First-principles data

Bi2Te3O10 [C2/c], -1.5% biaxial strain in the (001) plane by r2SCAN => hole mass (harmonic mean over directions) 1.616 m_e, energy relative to the unstrained cell 1.921 meV/atom, mean in-plane stress, positive in tension -1.001 GPa
CaN6 [Fddd], ε_biax = -1.2% in the (100) plane by LDA (remark: doubtful) => hole mass (harmonic mean over directions) 4.410 m_e
C5H6IN3O2 [P212121] by LDA (remark: doubtful) => hole mass (harmonic mean over directions) 7.672 m_e
BaNiTe2O8 [R-3] by PBEsol (remark: doubtful: the gap is so narrow that the bands may be inverted) => hole mass (harmonic mean over directions) 1.506 m_e
SbSe2 [C2/m], -1% biaxial strain in the (001) plane by LDA => hole mass (harmonic mean over directions) 0.247 m_e
TiWO5 [Pmc21], -0.75% uniaxial strain along [100] by PBEsol (remark: doubtful) => hole mass (harmonic mean over directions) 1.790 m_e
antimony pentachloride [P21/c], under an applied pressure of 3 GPa by rVV10 => hole mass (harmonic mean over directions) 2.333 m_e
Li2Nb2Se3S [P3m1] by r2SCAN => hole mass (harmonic mean over directions) 0.629 m_e, shear modulus (Hill average) 52.63 GPa, Young's modulus (Hill average) 128.1 GPa, elastic constant C11 171.2 GPa, elastic constant C12 45.81 GPa
C7H7NO2Te4 [P21/c] by LDA => hole mass (harmonic mean over directions) 1.462 m_e
RbPaF6 [Cmme] by r²SCAN+D3(BJ) (remark: doubtful) => hole mass (harmonic mean over directions) 5.393 m_e
lead hafnate [P4mm] by LDA => hole mass (harmonic mean over directions) 0.519 m_e
BaAu2HfTe4 [I222] by MS0 => hole mass (harmonic mean over directions) 0.441 m_e
Sc5GaN6 [C2/m] by r2SCAN => hole mass (harmonic mean over directions) 0.409 m_e
K3Mg2F7 [I4/mmm], -3% biaxial strain in (001), no Poisson relaxation by r2SCAN => hole mass (harmonic mean over directions) 3.313 m_e, energy relative to the unstrained cell 15.51 meV/atom, mean in-plane stress, positive in tension -5.871 GPa
AgScSe2 [P3m1] by SCAN => hole mass (harmonic mean over directions) 0.364 m_e
SnPb2TeO4Br2 [Amm2], -1.2% biaxial strain in the (100) plane by r²SCAN+SOC => hole mass (harmonic mean over directions) 1.067 m_e, energy relative to the unstrained cell 1.794 meV/atom, mean in-plane stress, positive in tension -1.213 GPa
BaCaHf2O6 [Pmm2] by mBJ (remark: doubtful) => hole mass (harmonic mean over directions) 1.855 m_e
MnCoAl4O8 [F-43m] by r²SCAN+rVV10 (remark: not the ground state; doubtful) => hole mass (harmonic mean over directions) 1.834 m_e
C8H6N2O2Se4 [P-1] by rev-vdW-DF2 => hole mass (harmonic mean over directions) 0.475 m_e
CdTiN2 [Pna21] by r2SCAN => hole mass (harmonic mean over directions) 1.183 m_e
HfZr3O8 [R-3m] by r2SCAN => hole mass (harmonic mean over directions) 0.713 m_e
hexachlorobenzene (C6Cl6), ε_biax = +1% in the (100) plane by HSE06+D3 (remark: doubtful) => hole mass (harmonic mean over directions) 3.769 m_e
PbSnS2 [Amm2], +0.5% biaxial strain in the (001) plane by rVV10 => hole mass (harmonic mean over directions) 0.233 m_e, energy relative to the unstrained cell 0.482 meV/atom, mean in-plane stress, positive in tension 0.588 GPa
NaCaTlSn [F-43m] by EV93 (remark: doubtful: the gap is so narrow that the bands may be inverted) => hole mass (harmonic mean over directions) 0.111 m_e
Ga2BN3 [Imm2], at 7.5 GPa by GAM => hole mass (harmonic mean over directions) 0.499 m_e
CdGe2Br6 [C2/m], at the lattice parameters of PbGe2Br6 by LDA => hole mass (harmonic mean over directions) 1.065 m_e
C8H7BrO2 [P-1], under an applied pressure of 6 GPa by rVV10 => hole mass (harmonic mean over directions) 1.918 m_e
WMoO6 [R3m], ε_biax = -1% in the (0001) plane by MS2 (remark: doubtful) => hole mass (harmonic mean over directions) 1.670 m_e
BaZnBiH [P3m1] by PBEsol => hole mass (harmonic mean over directions) 0.081 m_e
orthorhombic ZnGeN2 [Pna21], -1% uniaxial strain along [001] by PBEsol+D3(BJ) => hole mass (harmonic mean over directions) 0.470 m_e
Ag3TlZrS4 [P-43m], on the lattice of Ag3TlTiS4 by r2SCAN => hole mass (harmonic mean over directions) 0.773 m_e, elastic constant C11 73.53 GPa, elastic constant C12 36.02 GPa, elastic constant C44 -4.86 GPa
CoTeCl [C2/m] by rev-vdW-DF2 (remark: doubtful) => hole mass (harmonic mean over directions) 1.675 m_e